First-principles data

According to r2SCAN, Mg3Nb2O8 in No. 12 has a formation energy per atom of -2.97 eV atom⁻¹. At the r2SCAN, with faces that a learned potential relaxed and DFT didn't level, CaRe2O8 in No. 164 (face: (0 0 1)) shows an E_f (5 nm NP, from slabs relaxed by MLIP, not DFT) of -2.113 eV atom⁻¹. According to r2SCAN, a neutral Mg vacancy in Mg3Bi2 in Ia-3 has a vacancy-induced change in total magnetic moment of 0.00 μB. At the r2SCAN level, a (221)-oriented Nb3Al surface in No. 63 shows a WF of 4.44 eV. According to r2SCAN, a (11-21)-oriented LaPd2Al3 surface in No. 191 has a surface energy of 1.44 J/m2. At the the study of a defect (r2SCAN, against HSE06's band edges) level, V on Zr's site in monoclinic ZrO2 in P21/c shows a mid-gap defect formation energy in the most favourable chemical-potential limit of 1.06 eV. At the r2SCAN+rVV10 level, BaPb3O4 in No. 190 shows an elastic shear modulus of 21 GPa and an elastic modulus of 52 GPa. As measured, Ca3Si2O7 (P21/c) has a formation enthalpy of -3942.6 kJ/mol, or -3.4052 eV/atom (rankinite, 298 K). At the r2SCAN+rVV10 level, Ca3Si2O7 in P21/c shows a formation energy per atom of -3.35 eV atom⁻¹. At the the RPA on parting layers (on PBEsol's orbitals, with r2SCAN+rVV10's spacing and relaxation) level, Janus SnSeS in No. 156 shows an E_exf (RPA) of 16.3 meV/Å². According to r2SCAN, Nb5Ni4P4 in No. 87 has an elastic shear modulus of 119 GPa and an elastic modulus of 304 GPa. At the r2SCAN level, the (0001) surface of Zr5Sn3Si in P63/mcm shows a r2SCAN molecular adsorption energy of CH4 of -0.32 eV. According to r2SCAN, VCoSn4 in No. 97 has a bulk modulus K of 88 GPa. At the PBEsol level, Nb2Fe3Co in No. 194 (remark: the magnetic order is undecided) shows a maximum atomic magnetic moment μ_max of 1.15 μB, a J_s of 0.00 T, a Fermi-level spin polarization magnitude of 0.00 % and a ferromagnetic stabilization energy relative to the lowest competing magnetic order of -4 meV per magnetic atom. According to G0W0 from r2SCAN (with r2SCAN's spin-orbit coupling added), CdZn3Se4 in No. 215 has a calculated E_g^dir (G0W0+SOC) of 2.25 eV and a calculated difference between the direct and fundamental band gaps (G0W0+SOC) of 0.00 eV. According to r2SCAN, LaZnSbO in P4/nmm has a bulk modulus K of 66 GPa. At the r2SCAN level, Sr4Sn11IrO16 in P1 (remark: the magnetic order is undecided) shows a maximum atomic magnetic moment μ_max of 0.47 μB, a J_s of 0.02 T and a ferromagnetic stabilization energy relative to the lowest competing magnetic order of 0.0 meV per magnetic atom.